{"compound": "Ni2 Si1", "space_group": "Pnma", "system": "substitutional Y on the Ni site, the lowest of the inequivalent sites, rich limits set by the pure elements or spontaneous vacancies, ignoring other compounds", "method": "DFT-r2SCAN", "remark": "not checked against measurements", "solution energy (Ni-rich, Y from bulk Y) [eV]": 2.16, "solution energy (Si-rich, Y from bulk Y) [eV]": 1.37}
{"compound": "(103)[010] symmetric tilt grain boundary in C11b MoSi2", "system": "pulled along its normal at 0 K with the lateral lattice held, 36-site bicrystal 3.2 Å across at its narrowest with boundaries 12 Å apart, 450 eV cutoff", "method": "RPBE", "remark": "not checked against measurements; usually a few % past an instability", "ideal tensile strength (the highest normal stress) [GPa]": 30.6}
{"compound": "the gas-phase protolysis NbF4I + HI → NbF3I2 + HF", "method": "transition-state theory with Eckart tunneling on ωB97M-V//ωB97X-D3(BJ)", "remark": "this method missed its lab check on rates", "log10 of the reaction probability per collision (100 °C, high-pressure limit)": -10.7, "log10 of the reaction probability per collision (200 °C, high-pressure limit)": -9.4, "log10 of the reaction probability per collision (300 °C, high-pressure limit)": -8.5, "log10 of the reaction probability per collision (400 °C, high-pressure limit)": -7.8}
{"compound": "Ru(0001)-(2×2) with 0.25 ML of O in hcp sites", "system": "O atom (bonded to C and Si, and to Ru of the surface; one of 2 alike) of intact adsorbed (3-aminopropyl)triethoxysilane, coverage 0.57 per nm²", "method": "PBEsol ΔSCF on r2SCAN+rVV10 geometries", "remark": "not checked against measurements", "core-level O 1s binding-energy shift (relative to O bonded to C and Si in gaseous APTES, after adding the adsorbate-free surface's work function) [eV]": 0.25}